Calculations on the (11-20) facet of C1 Cr3 N3 Ta1 (No. 156) (4.1-Å-thick slab) with GGA-PBEsol (remark: doubtful) yield a surface energy γ of 2.76 J m⁻².

Calculations on a two-dimensional structure of In1 Se1 (No. 160) (2L) with PBEsol+D3 yield an ionisation energy of 5.62 eV.

With LAK, we obtain for Ga1 La3 Mg3 Tl2 (No. 174) an electronic DOS in a window of about ±0.4 eV centered on the Fermi energy of 0.355 states/eV per atom.

Calculations on a neutral Re vacancy in Ti2ReB2 (P4/mbm) (30-atom cell, from the pure elements) with GGA-PBEsol yield an E_f of 3.74 eV.